## Cu2In2O5 (space group P21212)
r2SCAN+U results
shear elastic modulus: 60 GPa
tensile modulus: 160 GPa

## monoclinic Cu$_2$GeS$_3$
r2SCAN results
shear elastic modulus: 37 GPa
tensile modulus: 96 GPa

## AuMnF$_3$ (space group P1, no. 1)
r2SCAN+U results
volume per atom: 14.2 Å³ per atom

## RhFe$_3$Sc$_2$ (space group R-3m, no. 166)
r2SCAN results
largest atom-resolved magnetic moment: 2.77 μ_B
net magnetization: 0.84 T
modulus of the electron spin polarization P(E$_F$): 33 %
E(lowest non-FM order) − E(FM): 183 meV per magnetic atom

## MnZn$_3$PrN$_4$ (space group P3m1, no. 156)
r2SCAN results
ΔH$_f$: -0.41 eV/atom

## IrMn$_5$Ti$_6$ (space group Immm, no. 71)
PBEsol+DMFT at 600 K with a fixed double counting, paramagnetic results
energy gap from paramagnetic DMFT: 0.0 eV
m*/m$_{DFT}$ from DMFT: 1.46
Sommerfeld coefficient γ per formula unit from DMFT: 34.4 mJ/(mol K²)
largest equal-time local moment along one axis in DMFT: 2.01 μ_B
largest long-lived local moment of the paramagnet along a single axis from dynamical mean-field theory: 0.53 μ_B

## SiB$_5$C (space group C2/m, no. 12)
the RPA on formation and cohesion (on r2SCAN's orbitals) results
RPA formation energy: -0.02 eV/atom
RPA cohesive energy: 5.67 eV/atom

## Mn2W2O9 (space group C2/c)
r2SCAN results
volume per atom: 11.3 Å³ per atom

## ScAuTe$_3$ (space group Cmcm, no. 63)
r2SCAN+rVV10 results
theoretical density: 6.71 g/cm³
energy above the convex hull of competing phases: 79 meV per atom
cohesive energy: 3.79 eV/atom
total density of states (TDOS) at E$_F$: 0.09 per eV per atom

## ScTa6Ge (space group Pmmm)
r2SCAN results
ΔH$_f$: -0.09 eV/atom

## NbCrC2 (space group R-3m)
r2SCAN results
ΔH$_f$: -0.26 eV/atom

## Cr$_3$Si$_4$O$_{12}$ (space group P1, no. 1)
r2SCAN+U+rVV10 results
K$_0$: 71 GPa

## Mo$_2$NiO$_6$ (space group Pbcn, no. 60)
HSE06 results
ΔH$_f$: -1.80 eV/atom

## ZrP$_2$S$_6$ (space group P4$_2$/m, no. 84)
HSE06 results
theoretical band gap: 2.50 eV

## Fe$_2$NiO$_4$ (space group Pmma, no. 51)
r2SCAN+U results
theoretical density: 5.30 g/cm³
energy above the convex hull of competing phases: 17 meV per atom
expt.: Fe2NiO4 (inverse spinel, Fd-3m): density 5.33 g/cm³ (powder)

## Mn2Co2Si (space group R-3m)
r2SCAN results
theoretical band gap: 0.00 eV